{"compound": "dehydrated amorphous SiO₂ with strained, exposed Si sites and 1.4 free OH/nm²", "system": "C atom (bonded to 3 H and C; 3.8 Å above the adsorbate-free surface's top heavy atom; one of 2 alike) of intact adsorbed SiH2(NEt2)2, coverage 0.69 per nm²", "method": "r²SCAN on r²SCAN+rVV10 geometries", "remark": "one small patch, and a learned potential made the glass; the surface is metastable, as it has a lower form; at best metastable, as a reacted form is lower", "Bader atomic charge q(C) in the electronic ground state [e]": -0.01, "QTAIM charge of C in the presence of the core hole, including the hole's charge [e]": -1.11, "change in adsorbate Bader electron population from the ground state to the core-hole state (overestimates electron transfer)": 0.06, "spread of the C 1s initial-state shifts across like atoms (highest minus lowest) [eV]": 0.16}
{"compound": "monoclinic HfO2", "space_group": "P21/c", "system": "S on O's site next to Sr on Hf's site, charge +2, at a 3-fold site of O, C1 symmetry", "method": "PBEsol at r²SCAN's lattice", "interatomic distance d_S–O from the defect S, averaged over 2 adjacent O atoms [angstrom]": 1.679}
{"compound": "wurtzite GaN", "space_group": "P63mc", "system": "Sc on Ga's site next to interstitial N, net spin 1 μB at charge 0 and 0 μB at charge -1", "method": "DD-r²SCAN + one-dimensional multiphonon theory with HSE06 coupling", "remark": "such values missed their lab check badly, and real capture can be far faster", "direct MPE electron capture cross section at 300 K (initial charge 0) [cm²]": 5.5e-15}
{"compound": "diamond cubic Si", "space_group": "Fd3̄m", "system": "(S_Si + S_Si) complex, charge +1, spin 1/2, about D3d symmetry", "method": "PBEsol on HSE06 geometries", "remark": "probably depends on the cell's size; sensitive to the k-mesh", "total spin population on the S atoms [electrons]": 0.04, "total spin population on the Si atoms [electrons]": 0.96}
{"compound": "ZnO (P63mc) with As on 2.78% of the Zn sites (1.2×10²¹ cm⁻³)", "system": "periodic array of neutral dopants, at the undoped r2SCAN lattice, site symmetry m", "method": "r²SCAN", "remark": "the same calculation in HSE06 missed its lab check; another form is close in energy, and other methods may prefer it", "spin–orbit coupling (SOC) correction to the optical mass for rigid-band filling of the pure host to the same electron density [%]": 0.0}
{"compound": "reaction Co(CO)₃(NO)* → Co(CO)₃* + NO* on Al/Co-terminated CoAl(110) precovered with 4.4 CH₃ per nm²", "system": "0.91 nm² cell", "method": "optB88-vdW//rev-vdW-DF2", "remark": "the same calculation in rev-vdW-DF2 missed its lab check on clean surfaces' barriers; the barrier may be too high, as the path starts above the reactants' lowest state; the saddle has no imaginary mode on a rigid slab; the layer rearranges into a higher form than its reference, and a lower one may exist; the clean surface's value is doubtful", "ΔE_a,app (covered − clean), with gas-phase reference states [eV]": 0.83}
{"compound": "Si(001) with an overlayer of SiO₂", "system": "Si atom (bonded to 3 Si at 2.31 to 2.34 Å and 1 In at 2.52 Å; bonded to the added In; 5.2 Å into the Si from the interface) at In on Si's site with added H (charge 0; 3.2 Å into the Si from the interface) in a stack", "method": "r²SCAN ΔSCF on HSE06 geometries", "remark": "atoms' shifts narrowly missed their lab check; one small model of the interface; the frozen core made Si's shifts 12% too large in test molecules", "Si 2p binding energy minus its mean over interior atoms of the silicon without the defect [eV]": -0.41}
{"compound": "regular Al–O bond, near-interface, Al₂O₃ on In₀.₅Ga₀.₅As(001) with As termination", "system": "1.0 Å into the amorphous Al2O3 from interface 1, the upper As-terminated (001) face of In0.5Ga0.5As against Al2O3, total charge 0, reaction: Al-O + NH3 → Al-NH2 + H-O", "method": "r²SCAN", "remark": "one path at one site in one model; the bonds that change differ from those named; an end point may not be fully relaxed; not checked against measurements", "forward barrier height [eV]": 2.84}